* Rh2AuAl3 (P4/mmm): r2SCAN meta-GGA elastic modulus c<sub>11</sub> 291 GPa, elastic modulus c<sub>12</sub> 132 GPa, elastic modulus c<sub>13</sub> 149 GPa, elastic modulus c<sub>33</sub> 221 GPa, elastic modulus c<sub>44</sub> 83.4 GPa, elastic modulus c<sub>66</sub> 91.1 GPa